(01-12) rhombohedral Al4Co2Mn surface [R-3m, No. 166], terminated by half a layer of Mn over Al by r2SCAN => E_surf 2.03 J/m2
(010) monoclinic KCaN3H6 surface [P2_1/c, No. 14], terminated by H over KNH3 by r2SCAN => E_surf 0.13 J/m2
(010) orthorhombic Ir2YB2 surface [Fddd, No. 70], terminated by B over YIr2 by r2SCAN => E_surf 1.95 J/m2
(30-1) N-niobium pentoxide surface [C2/m, No. 12], terminated by O over NbO2 by r2SCAN => E_surf 0.94 J/m2
gray antimony (Sb), (01-12) surface plane, terminated by Sb over Sb by r2SCAN+rVV10 => E_surf 0.44 J/m2
(11-1) monoclinic lithium azide surface [C2/m, No. 12], terminated by N over LiN by r2SCAN => E_surf 0.16 J/m2
(111) tetragonal Ga2InSc surface [P4/mmm, No. 123], terminated by Ga2InSc over Ga2InSc by r2SCAN => E_surf 0.73 J/m2
Y3Cu4Si4 [Immm], (100) surface, ending in Y3Cu4Si4 over Y3Cu4Si4 by r2SCAN => E_surf 1.80 J/m2
Ca2In [Pnma], (001) surface, ending in Ca over In by r2SCAN => E_surf 0.71 J/m2
(001) orthorhombic AlIrY surface [Pnma, No. 62], terminated by Y over Ir by r2SCAN => E_surf 1.64 J/m2
(101) monoclinic Zn2Cd2Te3Se surface [C2, No. 5], terminated by Zn2Cd2Te3Se over Zn2Cd2Te3Se by r2SCAN+rVV10 => E_surf 0.42 J/m2
(110) orthorhombic RhNdSi2 surface [Cmcm, No. 63], terminated by Nd over Si by r2SCAN => E_surf 1.50 J/m2
(100) orthorhombic BaP4Te2 surface [Pnma, No. 62], terminated by Te over Ba by r2SCAN+rVV10 => E_surf 0.42 J/m2
(310) tetragonal Nb5Sb4 surface [I4/m, No. 87], terminated by Sb (out of NbSb) over Nb, Sb, Nb (out of NbSb) and Nb by r2SCAN => E_surf 1.01 J/m2
(110) orthorhombic ZnHg2S3 surface [Cmc2_1, No. 36], terminated by S over HgZnS by r2SCAN => E_surf 0.32 J/m2
(001) tetragonal Co2HfSi2 surface [I4/mmm, No. 139], terminated by half a layer of Hf over Si by r2SCAN => E_surf 2.18 J/m2
(001) orthorhombic Cu5CsSe3 surface [Pmma, No. 51], terminated by Cs over 2 Se by r2SCAN (remark: The ionisation energy lies outside the usual range, so it may be wrong) => E_surf 0.36 J/m2
(111) orthorhombic Pd5Y3 surface [Cmcm, No. 63], terminated by Y over Y and 2 Pd by r2SCAN => E_surf 1.31 J/m2
(111) elpasolite YNaRb2F6 surface [Fm-3m, No. 225], terminated by half a layer of Na over RbF3 by r2SCAN => E_surf 0.46 J/m2
(001) tetragonal CoZr4P surface [P4/mcc, No. 124], terminated by half a layer of CoP over 4 Zr by r2SCAN => E_surf 1.79 J/m2
(110) cubic ScBaO3 surface [Pm-3m, No. 221], terminated by half a layer of O over BaScO by r2SCAN => E_surf 0.87 J/m2
(101) orthorhombic MnZrSi surface [Pnma, No. 62], terminated by ZrSi over Zr by r2SCAN => E_surf 2.20 J/m2
(100) cubic RhYb surface [Pm-3m, No. 221], terminated by half a layer of Yb over Rh by r2SCAN => E_surf 1.72 J/m2
(10-11) hexagonal K3Nb3O12B2 surface [P-62m, No. 189], terminated by half a layer of NbO over K by r2SCAN => E_surf 0.93 J/m2